First-principles data

low-density amorphous InGaZnO4 (5.53 g/cm³), Zn atom (bonded to 5 O at 1.94 to 2.18 Å), defect-free, quenched sample 5
functional: HSE06 on r2SCAN geometries
remark: such values missed their lab check; a learned potential made the glass; the sign means little, as η is near 1
quadrupole coupling C_Q of ⁶⁷Zn: -19.1 MHz

antipolar Pbca phase of Hf0.5Zr0.5O2 with Ga substituted on 6.25% of the cation sites and 1.56% of the O sites vacant for charge compensation, clamped to the polar phase's (001) plane at 0% biaxial strain, in its own lowest orientation, one quasi-random Hf15Zr15Ga2O63 cell
functional: DFT (LDA)
remark: not checked against measurements
energy relative to the polar Pca21 film: -3.6 meV per formula unit

amorphous phase of In-Ga-Zn-O with 3:1:2 cation stoichiometry, O atom (neighbours Ga at 1.85 Å (which has 4 O), Zn at 1.94 Å (4 O), In at 2.06 Å (5 O)), defect-free, quenched sample 3, 1 eV broadening, energy scale calibrated to ZnO's measured peak
functional: LAK with a full core hole on r2SCAN geometries
remark: such values missed their lab check; a learned potential made the glass
onset of the O K-edge absorption (where the cross-section reaches 0.25 Mb): 532.08 eV
centroid of the O K-edge absorption (over 528 to 548 eV): 538.49 eV
peak energy of the O K-edge absorption (1st of 3 peaks): 534.1 eV
peak energy of the O K-edge absorption (2nd of 3 peaks): 536.6 eV
peak energy of the O K-edge absorption (3rd of 3 peaks): 542.3 eV

H atom transfer from adsorbed CH3CCH to the Al-terminated Al3Ta(110) surface, leaving CH3CC*
functional: optB88-vdW//rev-vdW-DF2
remark: the same calculation in rev-vdW-DF2 missed its lab check
activation barrier from the adsorbed reactant: 1.32 eV
energy of the transition state relative to the gas-phase reactant: -0.35 eV

amorphous phase of In-Ga-Zn-O with 3:1:1 cation stoichiometry, O atom (bonded to 3 In and 1 Zn; 3.77 Å from the defect) at an O vacancy (charge +2; the missing O was bonded to 3 In; nearest metals In at 2.2 Å, In at 2.2 Å, In at 2.7 Å, In at 3.4 Å and In at 3.6 Å)
functional: DFT-r2SCAN
remark: not checked against measurements; a learned potential made the glass; includes a lasting rearrangement of the glass; without the cell's charged background, about 0.2 eV higher per unit of positive charge; with the core hole its sign may differ
initial-state O 1s binding-energy shift (relative to its element's mean in the defect-free film): 0.37 eV
initial-state O 1s binding-energy shift (relative to the same atom without the defect): 0.31 eV

α-Ga2O3 (space group No. 167), Cu_{i}
functional: DFT-HSE06
remark: a lower state may be missing; this method missed its lab check on levels
emission width at 300 K (hole capture at charge +1): 0.76 eV

the asymmetric 111° grain boundary (1 0 1)/(-5 -3 1) in MnP-type NiSi
functional: PBEsol + Landauer transport
remark: the same calculation in r2SCAN missed its lab check on pure metals' clean boundaries; may not be converged
specific resistance: 1.65 fΩ m²
mean electron reflection probability (incident from the (1 0 1) grain): 50.6 %
mean electron reflection probability (incident from the (-5 -3 1) grain): 50.0 %
Landauer conductance per area: 0.3055 ×10¹⁵ S/m²

Ir (space group Fm-3m), B step (close-packed, with a triangular microfacet) on the (111) surface, unreconstructed, one layer high
functional: RPBE on rescaled PBEsol geometries
remark: the same calculation in r2SCAN+rVV10 missed its lab check
step formation energy per length (extrapolated to an isolated step from terraces 5.5 to 14.9 Å wide): 185.4 meV/Å

homogeneous gas reaction of RhCl(CO) with N2O yielding RhOCl(CO) and N2 by transfer of an oxygen atom
functional: transition-state theory with Eckart tunneling on ωB97M-V//ωB97X-D3(BJ)
remark: this method missed its lab check on rates
log10 of the rate constant in cm³ molecule⁻¹ s⁻¹ (100 °C, high-pressure limit): -25.8
log10 of the rate constant in cm³ molecule⁻¹ s⁻¹ (200 °C, high-pressure limit): -23.0
log10 of the rate constant in cm³ molecule⁻¹ s⁻¹ (300 °C, high-pressure limit): -21.1
log10 of the rate constant in cm³ molecule⁻¹ s⁻¹ (400 °C, high-pressure limit): -19.8

orthorhombic Ge1 Pd1 Zr1 (space group No. 62), r2SCAN structure, axes b < a < c
functional: r2SCAN + Boltzmann transport with a constant mean free path
remark: this method missed its lab check; its Fermi surface is small, so slight doping could change this greatly; the bands' parts of the mean Hall coefficient nearly cancel, so unequal scattering could change even its sign
apparent carrier density from the size of the mean Hall coefficient at 295 K: 0.203 ×10²² cm⁻³
Hall mobility at 295 K per nm of mean free path: 1.71 cm²/(V s)

bcc Mo Σ3 (111)[1-10] symmetric tilt grain boundary containing Nb solute, one solute atom per 0.69 nm²
functional: DFT-r2SCAN
remark: not checked against measurements
free-surface segregation energy from a substitutional site in bulk Mo (negative if bound) (solute at its most stable site on either fracture surface): -0.12 eV

gaseous SiH3Cl
functional: PBE0-D3(BJ)
dipole moment: 1.29 D
HOMO energy: -9.04 eV
calculated HOMO-LUMO gap: 8.58 eV
zero-point energy: 68.4 kJ/mol
standard entropy at 298 K: 251 J/(mol K)

the Σ43 (335)[1-10] symmetric tilt grain boundary in fcc Al
functional: RPBE
remark: not checked against measurements
work of separation: 1.28 J/m²

(Y_MoV_S) pair in suspended monolayer 2H-MoS2
functional: rev-vdW-DF2
remark: its spin or shape changed in this method; such values missed their lab check
transition level above valence band (0/-1): 0.74 eV
transition level below conduction band (0/-1): 0.99 eV
transition level relative to the vacuum level (0/-1): -5.42 eV
transition level above valence band (-1/-2): 1.79 eV
transition level below conduction band (-1/-2): -0.06 eV
transition level relative to the vacuum level (-1/-2): -4.37 eV

intermediate formed during Ga–As scission of Ga(OH)2(H2O)-AsH2 (GaAs model cluster) by OH⁻ in water, 6 further explicit waters, etchant at 1 mol/L, hydrolysis; at this point: with the bond broken and no new group other than water on the metal
functional: ωB97M-V/SMD//B3LYP-D4
Ga-As Wiberg bond order (bond to the leaving group): 0.04
intrinsic atomic orbital charge on the central Ga: 1.36 e
intrinsic atomic orbital charge on the leaving As: -0.63 e

monoclinic Hf1 O4 Zr1 (space group No. 7), Mg_{Hf}, polar orthorhombic phase, Hf and Zr in alternate (001) planes, charge -1, spin 1/2, about C1 symmetry, nucleus: O with 1 Hf at 2.06 Å and 2 Zr at 2.06 to 2.16 Å, 2.83 Å from the atom with the most spin
functional: DFT-HSE06
net p spin on the atom (in its PAW sphere): 0.015 electrons

Rh-substituting Ta at the [001] symmetric tilt Σ5 (310) grain boundary in CsCl-type RhAl, one solute atom per 0.84 nm²
functional: DFT-PBEsol
remark: not checked against measurements
segregation energy from a substitutional site in bulk RhAl (negative if bound) (most stable site): -1.95 eV

amorphous Si3N4 surface with 4.3 NH2 nm⁻² and 4.3 NH nm⁻², reaction N-H* + Hf(NMe2)4 → N-Hf(NMe2)3* + HNMe2 (Hf(NMe2)4 = tetrakis(dimethylamido)hafnium) at a full inhibitor layer of butylamine (bound by BuNH2 → C4H11N*; 1.7 per nm²), 1.16 nm² cell, gas at 10 Pa
functional: transition-state theory on ωB97M-V//r2SCAN+rVV10
remark: not checked against measurements; its edge-sharing tetrahedra may be unusually reactive; one patch of a glass that a learned potential made; the reference layer relaxed to a lower form; the slab has a lower form; with estimated vibrations
log10 of the net rate per site in s⁻¹, ignoring competing reactions (150 °C): 3.8
log10 of the net rate per site in s⁻¹, ignoring competing reactions (250 °C): 2.0
log10 of the net rate per site in s⁻¹, ignoring competing reactions (350 °C): 0.5

elementary step NO* → N* + O* on the Ni-terminated (100) surface of δ-phase Ni2Si in the b < a < c axis setting
functional: optB88-vdW//rev-vdW-DF2
remark: the same calculation in rev-vdW-DF2 missed its lab check
activation barrier from the adsorbed reactant: 1.02 eV

gas-phase reaction Si(CH3)3(N(C(CH3)(NCH3))(CH3)) → Si(CH2)(CH3)(N(C(CH3)(NCH3))(CH3)) + CH4
functional: r2SCAN+rVV10//PBE0-D3(BJ)
remark: not checked against measurements
reaction enthalpy at 298 K: 166.0 kJ/mol

hexagonal Al1 N1 (space group No. 186), cleavage fracture on a (10-10) plane decorated with Ga_Al substitutional defects, wurtzite structure, 1.62 Ga per nm² or 1 per 4 primitive cells of the plane, neutral cell, cut between atomic planes 1.79 Å apart, with Al and N outermost on both sides
functional: PBEsol on rescaled r2SCAN geometries
remark: not checked against measurements
change in the rigid work of separation per Ga atom (from the pure crystal's): -0.40 eV
peak traction (in rigid separation, estimated at r2SCAN's peak opening): 41.7 GPa
relative change in the peak traction (from the pure crystal's, estimated at r2SCAN's peak opening): -0.8 %

cyclo[C(CH2CH3)(SiCl)CHCHCHCH] ring on the Ru/Si termination of CsCl-type RuSi(110)
functional: r2SCAN+rVV10//rev-vdW-DF2
remark: the same calculation in rev-vdW-DF2 missed its lab check
formation energy (against CH4(g), SiH4(g), HCl(g) and H2(g)): 5.22 eV

Ba7Al13 (space group P-3m1), r2SCAN structure
functional: DFT-PBEsol
mean Fermi velocity: 5.23 ×10⁵ m/s

α-cristobalite SiO2(101) with 4.9 single silanols per nm², O atom (in a molecule with no bond to the surface; bonded to H and C; accepting 2 H bonds from O, donating an H bond to O) of intact adsorbed MeOH, coverage 0.61 per nm²
functional: r2SCAN on r2SCAN+rVV10 geometries
Bader charge of O (ground state): -1.21 e
Bader charge of O (with the core hole, counting its charge): -0.72 e
adsorbate's gain of Bader electrons with the core hole (which overstates the charge transfer): 0.13

bare Cu(111), reaction Hf(NMe2)4 → Hf(NMe2)3* + NMe2* (Hf(NMe2)4 = tetrakis(dimethylamido)hafnium) at a full inhibitor layer of acetylacetone (enol) (bound by Hacac → C5H7O2* + ½ H2; 2.7 per nm²), less one molecule per cell,, 1.48 nm² cell
functional: rev-vdW-DF2//r2SCAN+rVV10
remark: not checked against measurements; the inhibitors move aside, over an unknown barrier
transition-state energy (relative to the separated reactants): 0.33 eV
activation barrier (from the adsorbed state): 1.12 eV
reaction energy (from the separated reactants to the adsorbed products): 0.31 eV

OH-terminated amorphous Ta2O5 (4.7 OH nm⁻²), reaction O-H* + Hf(OtBu)4 → O-Hf(OtBu)3* + tBuOH (Hf(OtBu)4 = tetrakis(tert-butoxo)hafnium), 1.27 nm² cell, gas at 10 Pa
functional: transition-state theory on optB88-vdW//r2SCAN+rVV10
remark: r2SCAN+rVV10 missed its lab check on sticking probabilities; a higher saddle may lie on the way; a lower path may exist; crowded by its periodic images; one patch of a glass that a learned potential made; the slab has a lower form
log10 of the net rate per site in s⁻¹, ignoring competing reactions (150 °C): 4.1
log10 of the net rate per site in s⁻¹, ignoring competing reactions (250 °C): 4.0
log10 of the net rate per site in s⁻¹, ignoring competing reactions (350 °C): 4.0
log10 of the net rate per site in s⁻¹, ignoring competing reactions (450 °C): 4.0

an isolated pair of neutral I and Hg atoms, lowest electronic state found, head-on collision, by centre-of-mass energy
functional: scalar-relativistic Hartree-Fock
remark: not checked against measurements
distance of closest approach (at 1 eV): 2.284 Å
distance of closest approach (at 3 eV): 2.112 Å
distance of closest approach (at 10 eV): 1.860 Å
distance of closest approach (at 30 eV): 1.595 Å
distance of closest approach (at 100 eV): 1.300 Å
distance of closest approach (at 300 eV): 1.047 Å

amorphous HfO2 with 6.7 OH per nm², reaction [C2H3O2]* + Hf(OtBu)4 → OtBu* + [C2H3O2]Hf(OtBu)3* (Hf(OtBu)4 = tetrakis(tert-butoxo)hafnium) at a full inhibitor layer of acetic acid (bound by AcOH + OH* → C2H3O2* + H2O; 6.7 per nm²), less one molecule per cell,, 1.19 nm² cell
functional: r2SCAN+rVV10
remark: not checked against measurements; one patch of a glass that a learned potential made; other bonds change too
reaction energy (from the separated reactants to the adsorbed products): -0.78 eV

regular C–C bond in the near-interface region of SiO2-covered 4H-SiC polar surfaces (structural model 4), 1.1 Å into the 4H-SiC from interface 1, the Si face, (0001), of 4H-SiC against SiO2, total charge 0, reaction: C-C + NH3 → C-NH2 + H-C
functional: r2SCAN + harmonic transition-state theory
remark: one path at one site in one model; only H's modes are counted, with one too many at the saddle; no tunnelling; not checked against measurements
kinetic isotope effect on the forward rate, hydrogen over deuterium (at 125 °C): 1.0
kinetic isotope effect on the forward rate, hydrogen over deuterium (at 400 °C): 1.0
kinetic isotope effect on the reverse rate, hydrogen over deuterium (at 125 °C): 0.8
kinetic isotope effect on the reverse rate, hydrogen over deuterium (at 400 °C): 0.9

KTaO3 perovskite, (001) film at +3% biaxial strain, space group Amm2, pseudocubic axes a ≤ b, single domain at 0 K and fixed strain
functional: DFT-PBEsol
remark: the same calculation in r2SCAN+rVV10 missed its lab check; the soft mode is very sensitive to the pseudopotentials
permittivity between fields of ±1 MV/cm (normal to the film): 36.7
polarization induced by 1 MV/cm (normal to the film): 3.16 μC/cm²
energy density stored at 1 MV/cm (normal to the film): 1.58 J/cm³

(Al, F) co-doped rutile TiO2 with 1 Al replacing Ti and 1 F replacing O in 8 formula units, lowest arrangement found, (110) film at 0% biaxial strain, space group Cm, the ideal rutile cell's axes a ≤ b, single domain at 0 K and fixed strain
functional: r2SCAN+rVV10 with PBEsol's Born charges and ε∞
remark: this method missed its lab check; the cell is polar, so this may be a frozen ferroelectric's response; undoped rutile TiO2 comes out much too soft
mean static permittivity: 90.5
static permittivity normal to the film: 83.2
static permittivity along a: 77.2
static permittivity along b: 77.2
static permittivity along c: 117

hydroxylated anatase TiO2 (001) facet with 4.7 singly coordinated OH groups per nm², C atom (bonded to H, O and 2 C) of intact adsorbed iPrOH, coverage 0.78 per nm²
functional: r2SCAN on r2SCAN+rVV10 geometries
remark: the real surface's full reconstruction is left out
Bader charge of C (ground state): 0.52 e
Bader charge of C (with the core hole, counting its charge): -0.62 e
adsorbate's gain of Bader electrons with the core hole (which overstates the charge transfer): 0.12